Within DFT-PBEsol, Al2S2Te (#109) (remark: without LO-TO splitting) is found to have a highest-frequency Γ mode without LO–TO splitting of 474 cm⁻¹.